Calculated properties

- the reaction AlH3(N(CH3)3)* → AlH2(N(CH3)3)* + H* on Al-terminated Al3Ti(110) precovered with 7.1 CH3 per nm², 1.4 nm² cell: rev-vdW-DF2 (remark: the layer has a lower arrangement that the search missed; the layer rearranges into a higher form than its reference, and a lower one may exist; the search may have missed a lower arrangement of the layer; the layer is metastable) transition-state Al–H bond length for the bond being broken 2.12 Å, magnitude of the imaginary vibrational wavenumber at the saddle point, slab kept rigid 352 cm⁻¹, zero-point energy contribution to the forward activation barrier -0.02 eV
- reaction Ni(tmeda)Cl* + AlH(CH3)2Cl* → NiH(tmeda)Cl* + Al(CH3)2Cl* on Al-terminated Ni2Al3(10-11), tmeda: tetramethylethylenediamine: rev-vdW-DF2 (remark: the barrier may be far too high, as the path may not begin at the reactant's lowest pose) transition-state Al–H bond length for the bond being broken 1.79 Å, Ni···H distance in the TS geometry (bond making) 2.44 Å, magnitude of the imaginary vibrational wavenumber at the saddle point, slab kept rigid 27 cm⁻¹, net Bader charge on the adsorbate in the activated complex -3.12 e, zero-point energy contribution to the forward activation barrier -0.03 eV